1. MgCdSi2As4 (I-4): PBEsol lowest zone-center optical phonon frequency (negative if imaginary) 54.81 1/cm
2. orthorhombic IrTi2Si2 (Immm): HSE06 formation energy from the elements -0.90 eV atom⁻¹
3. rhombohedral strontium hafnate (SrHfO3) (R-3), +1% biaxial strain parallel to (0001): r2SCAN calculated bandgap 5.12 eV [lab value: unstrained SrHfO3 (cubic perovskite, Pm-3m): band gap = 6.1 eV]
4. orthorhombic Pt2SrBaGe6 (Amm2), under uniaxial strain of -1.5% in the [001] direction, other dimensions fixed: r2SCAN calculated bandgap 0.00 eV
5. tetragonal Li5BrI4 (I4/mmm): LDA CBM effective mass 0.30 m_0
6. orthorhombic AlZn2Ag (Pmmn): PBEsol lowest zone-center optical phonon frequency (negative if imaginary) 52.04 1/cm, electron-phonon coupling parameter 0.321, conduction-electron mean free path at room temperature 17.04 nm
7. rhombohedral Ag3Fe3O4 (R-3m), using the Ag3Au3O4 cell parameters: PBEsol+SOC net magnetic moment μ 1.10 Bohr magnetons per atom
8. rhombohedral thallium arsenic selenide (Tl3AsSe3) (R3m): HSE06 calculated minimum direct energy gap 0.837 eV [lab value: band gap = 1.3 eV]
9. Y2AlSi2 (Immm), +1% biaxial strain in the (001) plane: HSE06 lowest zone-center optical phonon frequency (negative if imaginary) 134.8 1/cm
10. AgCu2AsO4 (I-42m): HSE06 (remark: doubtful: it relaxed to a cell whose proportions differ from the given one's by over 8%) calculated minimum direct energy gap 0.560 eV
11. monoclinic TiMg2GeO6 (C2/m): rigid-ion Morse (force field) atomic volume 9.7 Å³ per atom
12. cubic BiNiLa (F-43m): rMGGAC CBM effective mass 0.51 m_0
13. tetragonal Au3RhMn4 (I4/mmm): PBEsol (remark: not the ground state) polycrystalline transverse sound velocity 1.844 km/s, Debye temperature (elastic) 250.3 K
14. Y2H2SeS3 (Pm), -0.75% uniaxial strain along [010]: PET-OMat-S+D3(BJ) (machine-learned potential) energy relative to the unstrained structure 0.260 meV/atom, uniaxial stress (+ tensile, − compressive) -0.530 GPa
15. chalcopyrite copper indium sulfide, -1% biaxial strain parallel to (100): r2SCAN lowest zone-center optical phonon frequency (negative if imaginary) 70.86 1/cm
16. monoclinic VAuO3 (Cm): PBEsol atomic volume 15.8 Å³ per atom
17. monoclinic LuYLi6P4 (C2/m): r2SCAN ρ 3.768 g cm⁻³, ⟨d_NN⟩ 2.528 Å, unit-cell parameter a 14.90 Å, lattice constant b 4.082 Å, lattice parameter c 7.068 Å, angle between the a and c axes of the conventional cell 118.3 deg
18. tetragonal Hg3SeTe2 (I-4m2): BEEF-vdW (remark: without LO-TO splitting) highest phonon wavenumber at q = 0 (without LO–TO splitting) 132 1/cm
19. trigonal In8P7As (P3m1): rMS-RPBEl CBM effective mass 0.06 m_0
20. tetragonal ditungsten boride (W2B) (I4/mcm), +3% [100] uniaxial strain: PBEsol (remark: without LO-TO splitting) highest phonon wavenumber at q = 0 (without LO–TO splitting) 579 1/cm
21. Ba3SrCu2O4Se2 (I4mm): r2SCAN atomic volume 19.6 Å³ per atom
22. tetragonal Al2Ru3W (P4/mmm), ε_biax = +2% in the (100) plane, all other strains zero: PET-OMat-S (machine-learned potential) lowest zone-center optical phonon frequency (negative if imaginary) 91.83 1/cm
23. tetragonal CaRb2Cl2I2 (I4/mmm), at 4.5 GPa: MACE-MPA-0 (machine-learned potential) atomic volume 32.7 Å³ per atom
24. tetragonal AlFe6Ge (P4/mmm): HSE06 (remark: without LO-TO splitting) highest phonon wavenumber at q = 0 (without LO–TO splitting) 348 1/cm